{"compound": "zincblende SiGe", "space_group": "F4̄3m", "system": "carbon interstitial defect, an ordered alloy, charge -1, spin 1/2, about Cs symmetry, nucleus: Si with 1 C at 1.78 Å and 3 Ge at 2.37 to 2.51 Å, 2.79 Å from the atom with the most spin", "method": "HSE", "remark": "the isotropic part lacks core polarization", "²⁹Si isotropic hyperfine coupling constant [MHz]": -47.4, "²⁹Si anisotropic hyperfine parameter b (with A∥ = a + 2b) [MHz]": -0.85}
{"compound": "gaseous RhCl(PF3)", "system": "name: chloro(trifluorophosphine)rhodium", "method": "CCSD(T)//ωB97X-D3(BJ)", "remark": "not checked against measurements; a ground state's spin is unsure", "IE_v [eV]": 9.80, "IP_ad [eV]": 8.70, "electron affinity (vertical) [eV]": 2.83, "electron affinity (adiabatic) [eV]": 3.17}
{"compound": "baddeleyite (ZrO₂)", "system": "vacancy-assisted diffusion of substitutional titanium on zirconium sites, path: the lowest for long-range travel along one line, charge -4", "method": "GGA-PBEsol", "remark": "a rival form or path lies close; not checked against measurements", "ΔVm (> 0 if the migration barrier rises under compression) [Å³]": 1.5, "strain derivative of the migration barrier for biaxial strain in the (001) plane (tensile positive) [meV/%]": -78, "dE_m/dε (uniaxial stress ∥ [100], tensile ε > 0) [meV/%]": -7}
{"compound": "zinc-blende InP", "space_group": "F-43m", "system": "Mo on In's site, charge +1, 2 unpaired electrons", "method": "HSE", "direction-independent on-site spring constant k of molybdenum [eV/Å²]": 14.8}
{"compound": "amorphous SiO₂ surface with an OH density of 4.1 nm⁻²", "system": "tris(acetylacetonato)ruthenium adsorbed on a full inhibitor layer of bis(dimethylamino)dimethylsilane (bound by SiMe2(NMe2)2 + H* → SiC4H12N* + C2H7N; 2.1 per nm²), surface cell area 1.45 nm²", "method": "transition-state theory on r2SCAN+rVV10", "remark": "not checked against measurements; crowded by its periodic images; one patch of a glass that a learned potential made; the slab has a lower form; with estimated vibrations", "molecular desorption activation energy from the local Arrhenius slope at 250 °C [eV]": 0.79, "log10 of the desorption prefactor of the molecularly adsorbed species in s⁻¹ at 250 °C": 19.3, "log10 of the rate constant for non-dissociative desorption in s⁻¹ at 150 °C": 9.9, "log10 of the rate constant for non-dissociative desorption in s⁻¹ at 250 °C": 11.7, "log10 of the rate constant for non-dissociative desorption in s⁻¹ at 350 °C": 12.9}
{"compound": "the aqueous equilibrium [VO2(H2O)4]⁺ + Cl⁻ + H⁺ ⇌ [VOCl(OH)(H2O)3]⁺ + H2O", "method": "ωB97M-V/C-PCM//B3LYP-D4 with no outer waters and a literature proton hydration energy", "remark": "not checked against measurements, and ωB97M-V/SMD's mean absolute error on binding constants is 8.1 log units", "decimal logarithm of the equilibrium constant K at 25 °C": -3.3}
{"compound": "bare GaN(10-10)", "system": "surface Ga atom (bonded to 3 N, and to Cl of the adsorbate; 0.1 Å above the adsorbate-free surface's top heavy atom) beside reacted BCl3 (split into BCl2 (on N) and Cl (on Ga)), coverage 1.01 per nm²", "method": "HSE06 ΔSCF on r2SCAN+rVV10 geometries", "remark": "its lab check passed, but had no case like this; its calibration, in a metal, may not carry over; other products may be lower", "Ga 2p3/2 XPS binding energy referred to the vacuum level of the surface before adsorption and calibrated to a single measured peak [eV]": 1121.52}
{"compound": "rutile SnO2", "space_group": "P42/mnm", "system": "Si on Sn's site, charge 0, atom: Sn with 6 O at 2.04 to 2.11 Å, 3.1 Å from the defect", "method": "r2SCAN ΔSCF", "remark": "such values missed their lab check, which had only other elements", "Sn 3d XPS chemical shift relative to the defect-free host [eV]": 0.14, "initial-state term of ΔEB(Sn 3d) (defective minus perfect crystal) [eV]": 0.16, "final-state term of the Sn 3d CLS (referenced to the defect-free bulk) [eV]": -0.02}
{"compound": "Si-terminated fluorite CoSi2(111) / 7 atomic planes of N-terminated rock-salt TaN(111) / Si-terminated fluorite CoSi2(111) junction", "system": "stacking sequence from the bottom, 9:13:9 surface-cell match, coherency strain at most 0.4%, relative azimuthal rotation of close-packed rows between neighbours 14° then 14°, untwinned leads of identical orientation", "method": "RPBE", "remark": "the same calculation in r2SCAN missed its lab check; an idealized interface", "Wad (TaN/upper CoSi₂) [J m-2]": 0.32}
{"compound": "amorphous Si₃N₄ surface with 4.3 NH₂ nm⁻² and 4.3 NH nm⁻²", "system": "reaction [C6H3N3]H* + RuO4 → [C6H3N3]ORuO2(OH)* at a full inhibitor layer of benzotriazole (bound by benzotriazole + NH2* → C6H4N3* + NH3; 3.4 per nm²), less one molecule per cell,, surface cell area 1.16 nm²", "method": "r2SCAN+rVV10", "remark": "one patch of a glass that a learned potential made; the slab has a lower form", "atoms-in-molecules (AIM) charge of the reacting C atom at the transition state [e]": 0.07, "atoms-in-molecules (AIM) charge of the reacting H atom at the transition state [e]": 0.23}
{"compound": "C-doped polar orthorhombic HfO₂ (Pca2₁) with C on 6.25% of cation sites", "system": "fully relaxed Hf₃₀C₂O₆₄ supercell, one special quasi-random structure", "method": "r2SCAN+rVV10", "mean atomic charge of C from Bader analysis [e]": 2.36, "mean atomic charge of Hf from Bader analysis [e]": 2.73, "mean atomic charge of O from Bader analysis [e]": -1.35}
{"compound": "N₂O adsorbed on H-terminated Si(100)-(2×1) with one H per dimer atom", "system": "coverage 0.85 per nm², reacted: split into N2 (unbound) and O (on Si), 1 N-O bond opened", "method": "rev-vdW-DF2//r2SCAN+rVV10", "remark": "not checked against measurements; other products may be lower", "reactive chemisorption energy, gas-phase reference (negative = exothermic) [eV]": -4.24}
{"compound": "amorphous HfO2 on amorphous SiO2", "system": "Hf atom (bonded to 6 O at 2.06 to 2.29 Å; 0.0 Å from the defect's centre; 2.0 Å into the amorphous HfO2 from the interface) at a regular Hf atom (as a self-trapping site) (charge -1; spin moment 1 μB; 2.0 Å into the amorphous HfO2 from the interface) in a stack", "method": "PBEsol ΔSCF on HSE06 geometries", "remark": "atoms' shifts narrowly missed their lab check; one small model of the interface; includes a wider rearrangement of the stack; the frozen core made Hf's shifts 21% too large in test molecules", "initial-state Hf 4f CLS vs. the mean line of the defect-free a-HfO₂ interior [eV]": -0.37, "final-state contribution to the Hf 4f core-level shift relative to the mean line inside defect-free amorphous HfO₂ [eV]": -0.36}
{"compound": "gas-phase reaction Rh(hfac)(C2H4)2 → Rh(C2H4)2 + hfac", "system": "hfac: hexafluoroacetylacetonato", "method": "PBE0-D3(BJ)", "remark": "not checked against measurements", "bond-breaking enthalpy at 298 K [kJ/mol]": 387.6, "entropy of reaction, ΔS_rxn (T = 298 K, P = 1 bar) [J/(mol K)]": 228}
{"compound": "gas-phase reaction AuCl(CNMe) → AuCl + CNMe", "system": "CNMe: methyl isocyanide", "method": "ωB97M(2)//PBE0-D3(BJ)", "remark": "this method missed its lab check", "bond-breaking enthalpy at 298 K [kJ/mol]": 266.7}
{"compound": "gas-phase dissociation InMe2(CH2SiMe3)⁻ → InMe2⁻ + CH2SiMe3", "method": "ωB97M-V//ωB97X-D3(BJ)", "remark": "not checked against measurements", "dissociation energy (T = 0 K) [eV]": 1.99}
{"compound": "GaEt3 adsorbed on Ir(111), with a quarter layer of O in fcc hollows (2×2)", "system": "intact molecule, surface coverage 0.98 nm^-2", "method": "r2SCAN+rVV10", "remark": "not checked against measurements; at best metastable, as a reacted form is lower in r2SCAN+rVV10", "adsorption energy E_ads (negative = exothermic) [eV]": -1.89}
{"compound": "monoclinic P21/c Hf₀.₅Zr₀.₅O₂ with 6.25% cation-site Be doping and 3.12% of O sites vacant for charge compensation", "system": "fully relaxed Hf₁₅Zr₁₅Be₂O₆₂ supercell, one special quasi-random structure", "method": "r2SCAN+rVV10", "average effective coordination number of O": 3.1, "average bond length lav of O [angstrom]": 2.074}
{"compound": "gaseous Ru(C2H4)(CO)3⁺", "system": "doublet, cation of: tricarbonyl(ethylene)ruthenium", "method": "ωB97X-D3(BJ)", "zero point energy (ZPE) [eV]": 2.163}
{"compound": "W(110) (clean surface)", "system": "Mo(CO)6 adsorbed on a full inhibitor layer of trimethylamine (bound by NMe3 → C3H8N* + ½ H2; 3.4 per nm²), less one molecule per cell,, surface cell area 1.48 nm²", "method": "r2SCAN+rVV10", "remark": "not checked against measurements", "molecular adsorption energy, E(surface + molecule) − E(surface) − E(molecule) [eV]": -0.65}
{"compound": "bare Mo(110) slab", "system": "S atom (in C6H5S; bonded to C, and to 3 Mo of the surface) of reacted PhSH (split into C6H5S (on Mo) and H (on Mo)), at a coverage of 0.89/nm²", "method": "PBEsol ΔSCF on r2SCAN+rVV10 geometries", "remark": "not checked against measurements; other products may be lower", "core-level S 2p3/2 binding-energy shift (relative to S bonded to H and C in gaseous PhSH, after adding the adsorbate-free surface's work function) [eV]": -1.78}
{"compound": "wurtzite Al0.75Sc0.25N with Ga on 16.7% of the cation sites", "system": "(0001) film at +2% biaxial strain, one quasi-random Al28Sc12Ga8N48 cell", "method": "r²SCAN", "remark": "the same calculation in r2SCAN+rVV10 missed its lab check", "ion-clamped dielectric constant perpendicular to c": 5.01, "electronic contribution-only relative permittivity ε∞,33, 3 ∥ c": 5.22}
{"compound": "elementary step Mo(OH)* + * → MoO* + H* on Mo₃Si(110) with Si termination", "method": "harmonic transition-state theory on optB88-vdW//rev-vdW-DF2", "remark": "the same calculation in rev-vdW-DF2 missed its lab check on barriers; the barrier may be too low, as DFT didn't follow the whole path", "log10 kf(200 °C) in s⁻¹": -1.4, "log10 kf(300 °C) in s⁻¹": 1.0, "log10 kf(400 °C) in s⁻¹": 2.7, "lg(k_rev/s⁻¹) at 300 °C, site-normalised, unit coverages": 1.9}
{"compound": "Y substituting for Al at the (10-14) twin boundary in corundum Al2O3", "system": "q = 0, areal solute density of 1 per 0.67 nm²", "method": "DD-PBE0", "remark": "not checked against measurements; the fracture surfaces are metastable", "solute-induced change in the work of separation per solute atom in the Rice-Wang model, lowest-energy site on either fracture surface (negative = embrittling) [eV]": -1.09}
{"compound": "Ru(0001) + 1.0 F nm⁻² (terrace)", "system": "etch step *RuOF2 + *F → RuOF3(g) (the Ru is an adatom, and takes F from the terrace), 1.01 nm² supercell", "method": "transition-state theory on rev-vdW-DF2//r2SCAN+rVV10", "remark": "not checked against measurements; a structure isn't fully relaxed; its electronic state is in doubt; the products lie above the transition state", "log10 k for crossing the barrier at 25 °C (k in s⁻¹)": 2.7, "log10 k for crossing the barrier at 250 °C (k in s⁻¹)": 6.8, "log10 k for crossing the barrier at 600 °C (k in s⁻¹)": 9.0}
{"compound": "wurtzite Al₀.₆₇Sc₀.₃₃N with 2.08% Lu on the cation sublattice", "system": "fully relaxed Al₃₁Sc₁₆LuN₄₈ supercell, one special quasi-random structure", "method": "GGA-PBEsol", "remark": "not checked against measurements", "lattice parameter a [angstrom]": 3.282, "c-axis length [angstrom]": 4.975}
{"compound": "amorphous In-Ga-Zn oxide (In:Ga:Zn = 4:1:1)", "system": "In atom (bonded to 6 O at 2.07 to 2.31 Å), defect-free, quenched sample 1", "method": "LAK on r2SCAN geometries", "remark": "such values missed their lab check, which had only other elements; a learned potential made the glass", "¹¹⁵In quadrupolar coupling constant C_Q [MHz]": -200}
{"compound": "In3AlAs4", "space_group": "P-43m", "system": "interstitial Ru, an ordered alloy", "method": "r2SCAN+rVV10", "remark": "the spin is unsure; a lower state may be missing", "no. of unpaired e⁻ (charge +2)": 0.0, "no. of unpaired e⁻ (charge +1)": 1, "no. of unpaired e⁻ (charge 0)": 2, "m_loc(Ru), q = +1, PAW-sphere projection [μB]": 0.80, "m_loc(Ru), q = 0, PAW-sphere projection [μB]": 1.52}
{"compound": "TaF(OH)⁻ + F dissociation channel of electron attachment to an isolated TaF₂(OH) molecule", "method": "ωB97M-V//ωB97X-D3(BJ)", "remark": "not checked against measurements; a ground state's spin is unsure", "thermochemical threshold Eth(0 K) [eV]": 5.63}
{"compound": "initially bare Cu(110), after adsorbing 1.4 O per nm²", "system": "reaction H2O(g) → O(surface) + H2(g), 0.72 nm² cell", "method": "rev-vdW-DF2//r2SCAN+rVV10", "remark": "r2SCAN+rVV10 missed its lab check", "average ΔE of reaction over the coverage range from zero to the present coverage [eV]": 0.78}
{"compound": "Be–Pb pair (neutral atoms, isolated)", "system": "lowest electronic state found, head-on collision, vs. center-of-mass energy", "method": "scalar-relativistic MP2", "remark": "not checked against measurements", "apsis of the collision at 300 eV [angstrom]": 0.623, "apsis of the collision at 1000 eV [angstrom]": 0.4068}
{"compound": "the reaction Ti(N(CH3)2)2(NH2)Cl* → Ti(N(CH3)2)2(NH2)* + Cl* on N/Ti-terminated TiN(100)", "method": "optB88-vdW//rev-vdW-DF2", "remark": "this method puts whole depositions too far uphill", "reaction energy for separately adsorbed reactants and products [eV]": 1.10}